Formula	Space group	Functional	Result
Cr12Al17	I-43m	r²SCAN	average Bader volume per Cr atom 16.1 Å³; average Bader volume per Al atom 13.9 Å³
AgRuVO6	C2/c	r²SCAN	average Bader volume per Ag atom 14.9 Å³; average Bader volume per Ru atom 9.7 Å³; average Bader volume per V atom 6.2 Å³; average Bader volume per O atom 12.0 Å³
PbPtH2F8	C2/m	r2SCAN+rVV10	average Bader volume per Pb atom 22.6 Å³; average Bader volume per Pt atom 12.3 Å³; average Bader volume per H atom 0.8 Å³; average Bader volume per F atom 14.2 Å³
URh3B	No. 221	r²SCAN	average Bader volume per U atom 18.4 Å³; average Bader volume per Rh atom 16.5 Å³; average Bader volume per B atom 6.6 Å³
NaBaB5O9	No. 14	r²SCAN	average Bader volume per Na atom 9.2 Å³; average Bader volume per Ba atom 24.6 Å³; average Bader volume per B atom 1.4 Å³; average Bader volume per O atom 15.8 Å³
Ti2NbAl5	I4/mmm	r²SCAN	average Bader volume per Ti atom 12.7 Å³; average Bader volume per Nb atom 20.8 Å³; average Bader volume per Al atom 16.2 Å³
BaCu2(PO4)2	No. 2	r2SCAN+U	average Bader volume per Ba atom 25.0 Å³; average Bader volume per Cu atom 11.0 Å³; average Bader volume per P atom 2.9 Å³; average Bader volume per O atom 15.8 Å³
Hf2Mn5B4	No. 69	r²SCAN	average Bader volume per Hf atom 12.9 Å³; average Bader volume per Mn atom 11.4 Å³; average Bader volume per B atom 10.3 Å³
C10H6F3LiN6	P-1	r2SCAN+rVV10	average Bader volume per Li atom 3.2 Å³; average Bader volume per C atom 8.8 Å³; average Bader volume per N atom 20.4 Å³; average Bader volume per H atom 6.3 Å³; average Bader volume per F atom 15.3 Å³
Sc2Ru	No. 139	r²SCAN	average Bader volume per Sc atom 13.6 Å³; average Bader volume per Ru atom 32.4 Å³
HgGeSb2	No. 122	r2SCAN+rVV10	average Bader volume per Hg atom 31.0 Å³; average Bader volume per Ge atom 25.1 Å³; average Bader volume per Sb atom 33.9 Å³
Ti3FeC	No. 63	r²SCAN	average Bader volume per Ti atom 10.9 Å³; average Bader volume per Fe atom 21.4 Å³; average Bader volume per C atom 13.2 Å³